Formula & Functional & Remark & n-type Schottky barrier [eV] & p-type Schottky barrier [eV] \\
\hline
HfSi in contact with InGaP$_2$ (001) & r2SCAN with HSE06 band edges & this method failed a lab check: a barrier's change between two contacts on one III–V crystal; this method failed a lab check: a barrier's change between two nitrides or other such compounds on Si or Ge & 0.901 & 0.833 \\
TaSb$_2$ (001) (C2/m)/RbNdS$_2$ (0001) (R$\bar{3}$m) Schottky contact & r2SCAN+rVV10 with HSE06 band edges & this method failed a lab check: a barrier's change between two metals on one substrate; 4f levels left out & 2.79 & 0.289 \\